First-principles data

| compound | symmetry | system | functional | remark | result |
|---|---|---|---|---|---|
| wurtzite GaN with Be on 12.5% of the cation sites and Ti on 12.5% of the cation sites | - | stress-free, one quasi-random Ga36Be6Ti6N48 cell, uniform polarization reversal through the layered hexagonal structure | PBEsol | the same calculation in r2SCAN+rVV10 missed its lab check; real films switch at far lower fields | forward-switching intrinsic Ec, from the steepest gradient of the energy–polarization path 25.4 MV/cm; ideal coercive field from the steepest point of the switching energy profile, backward 26.0 MV/cm |
| gaseous Ti(CF3)Cl3 | - | name: trichloro(trifluoromethyl)titanium | G0W0@ωB97X-D3(BJ)//ωB97X-D3(BJ) | not checked against measurements | vertical ionization energy from occupied level 1 (counted from the HOMO, degenerate levels as one) 11.6 eV; vertical ionization energy from occupied level 2 (counted from the HOMO, degenerate levels as one) 12.3 eV; vertical ionization energy from occupied level 3 (counted from the HOMO, degenerate levels as one) 12.8 eV; vertical ionization energy from occupied level 4 (counted from the HOMO, degenerate levels as one) 13.2 eV; vertical ionization energy from occupied level 5 (counted from the HOMO, degenerate levels as one) 13.3 eV; vertical ionization energy from occupied level 6 (counted from the HOMO, degenerate levels as one) 13.8 eV |
| Sb solute at the Σ13 (510)/[001] symmetrical tilt grain boundary of bcc Mo | - | 1 solute atom per 0.76 nm² | r2SCAN | only its sign was checked against measurements | Rice-Wang change in work of separation per solute atom, solute left in its as-cleaved position (negative if embrittling) -2.07 eV; solute-induced change in work of separation, without solute migration to a more stable surface site -0.44 J/m2 |
| 1,5-cyclooctadiene (cod) adlayer on Rh(100) | - | 1.82 nm² cell, cod: 1,5-cyclooctadiene | optB88-vdW//rev-vdW-DF2 | not checked against measurements; a forced packing, past saturation | coverage-averaged adsorption energy at 4.4/nm², per adsorbate, negative when stable -0.39 eV; coverage-averaged adsorption energy at 5.0/nm², per adsorbate, negative when stable 0.80 eV |
| amorphous SiO₂ surface with OSiMe3 and OH coverages of 2.1 and 2.1 nm⁻², respectively | - | etch step (*O)3Si(OSi(CH3)3) + HCl(g) → (*O)3SiCl + Si(CH3)3(OH)(g) (HCl replacing OSi(CH3)3), Si site, reactant r(Si-O) = 1.59, 1.61, 1.65, 1.65 Å, rupture of the 1.59 Å bond, A_cell = 1.45 nm² | HSE06-D3(BJ)//r2SCAN+rVV10 | not checked against measurements; one patch of a glass that a learned potential made; one site of one small amorphous model | adsorption energy ΔE_ads of the unreacted species (more negative = more strongly bound) -0.41 eV; E(separated products) − E(separated reactants) 0.65 eV; energy of the adsorbed products relative to the separated reactants 0.15 eV; desorption energy E_des of the volatile product 0.50 eV |
| HfZrO4 | Pc | W on Hf's site next to Y on Hf's site, an ordered alloy, in its lowest form at each charge | DD-r2SCAN | not checked against measurements | ΔV_rel (q = +1, EF = EV) 2.1 Å³; relaxation volume (charge state +1, electron reservoir at the CBM) 4.3 Å³; gradient of formation energy against tensile biaxial strain, (001) plane, charge +1, p-type limit (EF at VBM) -53 meV/%; dE_f/dε (uniaxial stress ∥ [100], tensile ε > 0, q = +1, EF = E_VBM) -45 meV/% |
| amorphous In-Zn oxide (In:Zn = 5:1) | - | Zn atom (bonded to 4 O; 3.69 Å from the defect) at an O vacancy (charge +2; the missing O was bonded to 4 In; nearest metals In at 2.4 Å, In at 2.4 Å, In at 2.5 Å, In at 2.6 Å and Zn at 3.7 Å) | r2SCAN | such values missed their lab check; a learned potential made the glass; the sign means little, as η is near 1 | QCC C_Q for Zn-67 15.4 MHz; electric field gradient asymmetry parameter 0.90 |
| monoclinic ZrO2 | P21/c | Cl on O's site, on the O site with 3 Zr neighbours at a mean 2.09 Å, net spin 0 μB at charge +3 and 1 μB at charge +2, in a metastable form at charge +2 | r2SCAN | it has rearranged away from the named sites; the same atoms are lower as another defect; one charge is never the lowest (negative U); one charge would lose its carrier to a band | ΔQ (+3/+2) 5.87 amu^½ Å; maximum displacement of any atom between the q = +3 and q = +2 geometries 0.75 angstrom |
| AlH₃–Br bond-breaking step AlH₃Br* → AlH₃* + Br* on Al-terminated D023-ZrAl₃(110) | - | - | harmonic transition-state theory on optB88-vdW//rev-vdW-DF2 | the same calculation in rev-vdW-DF2 missed its lab check on barriers | log10 of the forward rate constant in s⁻¹ at 200 °C 11.5; log10 of the forward rate constant in s⁻¹ at 300 °C 11.7; log10 of the forward rate constant in s⁻¹ at 400 °C 11.8; log10 of the reverse rate coefficient in s⁻¹ per surface site at 300 °C, for unit coverages of the reacting species 8.2 |
| monoclinic HfO₂ | - | S–Ta complex (S_O–Ta_Hf), ground-state configuration in each charge state | HSE06 | the supercell may bias an open shell's anisotropy; not checked against measurements | hydrostatic strain-induced shift in formation energy for charge state q = -1 at ΔV/V = -1.5%, with EF at the valence band maximum 93 meV; hydrostatic strain-induced shift in formation energy for charge state q = -1 at ΔV/V = +1.5%, with EF at the valence band maximum -98 meV; ΔE_form (-2% biaxial strain, (001) plane, q = -1, EF at VBM) 624 meV; ΔE_form (+2% biaxial strain, (001) plane, q = -1, EF at VBM) -564 meV; formation energy change ΔE_form at the VBM for defect charge -1 (uniaxial stress ∥ [100], -1% strain) 65 meV; formation energy change ΔE_form at the VBM for defect charge -1 (uniaxial stress ∥ [100], +1% strain) -71 meV |
| fluorinated α-phase Al₂O₃(0001) with 15.3 F per square nanometre | - | ligand transfer F* + Zn(C2H5)2 → C2H5* + ZnF(C2H5), which hands C2H5 to a top Al atom (originally bonded to 3 O and 3 F), periodic surface cell, 1.37 nm² in area | ωB97M-V//r2SCAN+rVV10 | not checked against measurements | adsorption energy E_ads prior to reaction, with negative values for exothermic adsorption -0.43 eV; E_rxn, isolated reactants to isolated products 1.90 eV; reaction energy before product desorption, relative to the separated reactants 0.89 eV; desorption energy of the product molecule 1.01 eV |
| gas-phase ion-pair formation e⁻ + Sb(NMe2) → Sb⁻ + NMe2⁺ (rearranged) + e⁻ | - | - | PBE0-D3(BJ)//ωB97X-D3(BJ) | not checked against measurements; a ground state's spin is unsure | thermochemical reaction threshold ΔE(0 K) 6.69 eV |